Simulation summary

[PBE+D4] GaAlAsSb [P3m1, #156], biaxial ε_∥ = -2%, (0001) plane: harmonic mean of the directional hole effective masses = 0.143 m_0, ΔE vs. the undeformed cell = 9.695 meV/atom, direction-averaged in-plane stress σ_ip (positive for tension) = -3.068 GPa
[r2SCAN+D3(BJ)] SnGeS₂Se₂ [Pm, #6], uniaxial strain ∥ [001]: +2.4%: calculated lowest direct bandgap = 0.803 eV
[HSE06@PBE] Ag₂GeO₂ [C2/c, #15]: calculated energy gap = 2.03 eV
[PET-MAD-S 1.6 (machine-learned potential)] GeSnO₄ [Cmmm, #65]: volume = 10.7 A^3/atom